When Na interstitial at an a-type TED in ZnO (No. 186) (Burgers vector 1/3⟨11-20⟩, line along [0001], glide plane (1-100), core structure: 8 ring, one defect per 10.4 Å of line) is calculated with r²SCAN (remark: this method missed its lab check in Si; the core shifts or is rebuilt, so it depends on the defects' spacing), the binding energy to the dislocation (positive if they attract, Fermi level 0.18 eV above the valence band) is 1.49 eV and the binding energy to the dislocation (positive if they attract, Fermi level 1.19 eV above the valence band) is 1.49 eV.
When CF$_{2}$ adsorbate on Si(111) with a complete Si–OH termination layer (intact molecule, surface coverage 0.87 nm^-2) is calculated with r2SCAN+rVV10 (remark: an idealized termination; at best metastable, as a reacted form is lower in r2SCAN+rVV10), the net Bader charge on the adsorbate is 0.00 e and the vacuum level shift on adsorption is -0.02 eV.
When a Zn atom (bonded to 4 O at 1.97 to 2.03 Å) in non-crystalline In–Ga–Zn oxide with [In]:[Ga]:[Zn] = 2:1:1 (pristine, quenched model 8) is calculated with LAK on r2SCAN geometries (remark: such values missed their lab check; a learned potential made the glass), the quadrupole coupling C_Q of ⁶⁷Zn is 23.2 MHz.
When a Mn-for-Zr substitution (Mn$_\text{Zr}$) in monoclinic ZrO$_{2}$ (charge 0, spin 3/2, about C1 symmetry, nucleus: Mn with 6 O at 1.84 to 2.16 Å, part of the defect and with the most spin) is calculated with HSE06, the net spin on the atom (in its Voronoi cell) is 3.089 electrons, the net s spin on the atom (in its PAW sphere) is 0.019 electrons, the net p spin on the atom (in its PAW sphere) is 0.027 electrons and the net d spin on the atom (in its PAW sphere) is 3.034 electrons.
When an O atom (in H2IO3Si; bonded to 2 O) of the adsorbed product of the step O-SiH2I* + O3 → O-SiHI(OOOH)* (earlier: SiH2I2 binds at O-H and loses I as HI) on silanol-terminated SiO$_{2}$ (α-cristobalite, (101) face) with 4.9 single ≡Si–OH sites per nm² (coverage = 0.61/nm2) is calculated with r2SCAN ΔSCF on r2SCAN+rVV10 geometries (remark: its lab check passed, but had no case like this; the product may have lower forms), the initial-state part of the O 1s shift (relative to the substrate's own line) is 3.45 eV.
We ran RPBE on a Ni adatom on W(211) (remark: the same calculation in r2SCAN+rVV10 missed its lab check on barriers) and found that its hopping diffusion barrier in the easiest direction is 0.434 eV and its hopping diffusion barrier in the second easiest direction is 0.996 eV.
When one impact of a neutral 25 eV Ar atom on fluorinated ($\bar{1}$11) facet of m-HfO$_{2}$ carrying 18.3 F per nm² (incident along the normal, on a line that passes 1.88 Å from F 1.8 Å above the top and 1.18 Å from F 1.2 Å above the top, slab at 0 K, at the moment of the greatest force on the projectile) is calculated with r2SCAN+rVV10 on r2SCAN geometries (remark: not checked against measurements; one trajectory, not a mean), the potential energy (relative to the slab at rest and the projectile far away) is 7.44 eV.
We ran r2SCAN-D4//ωB97X-D3(BJ) on the protonolysis reaction WBr₅ + CH₃CH(CH₃)OH → W(CH₃CH(CH₃)O)Br₄ + HBr in the gas phase (remark: the same calculation in ωB97M-V missed its lab check on transition metals' reaction enthalpies; strong spin-orbit coupling is left out) and found that its reaction enthalpy at 298 K is -53.6 kJ/mol.
We ran HSE06 + one-dimensional multiphonon theory on Sc on Sn's site in rutile SnO2 (P42/mnm) (net spin 1 μB at charge 0 and 0 μB at charge -1) (remark: the carrier changes its orbital on the way; other routes probably dominate; such values missed their lab check badly, and real capture can be far faster) and found that its direct multiphonon capture cross-section at 300 K (electron capture at charge 0) is 2.2e-22 cm², its direct multiphonon capture cross-section at 150 K (electron capture at charge 0) is 4.8e-23 cm², its direct multiphonon capture cross-section at 450 K (electron capture at charge 0) is 6.4e-22 cm², its direct multiphonon capture coefficient at 300 K (electron capture at charge 0) is 5.4e-15 cm³/s and its activation energy of the capture cross-section near 300 K (electron capture at charge 0) is 0.07 eV.
When an O atom (bonded to 1 Ga and 3 Zn at 1.90 to 2.12 Å) in amorphous Ga-Zn oxide (Ga:Zn = 1:2) (defect-free, quenched sample 5) is calculated with r2SCAN with semicore states (remark: such values missed their lab check; a learned potential made the glass; the sign means little, as η is near 1), the quadrupole coupling C_Q of ¹⁷O is -3.26 MHz.
When a single adatom of Co on Ta(110) with one quarter of its top-layer sites taken by Mn is calculated with r2SCAN+rVV10 (remark: not checked against measurements; the adatom is partly embedded, or the surface buckles under it; functionals disagree on its spin; the clean slab's structure differs between functionals; the added element's arrangement is assumed), the hopping diffusion barrier in the easiest direction is 0.841 eV and the barrier for exchange with a surface atom is 0.977 eV.
When Ge:Cd (Fd-3m, 3.12 at.% substitutional, N_Cd = 1.4×10²¹ cm⁻³) (neutral dopants in a periodic supercell, undoped r2SCAN lattice parameters, without SOC, CBM taken at L) is calculated with TASK on r2SCAN geometries (remark: not checked against measurements), the dopant scattering potential for holes (rms matrix element times cell volume, between states 0.78 Å⁻¹ apart and 0.40 eV from the band edge) is 230 eV Å³.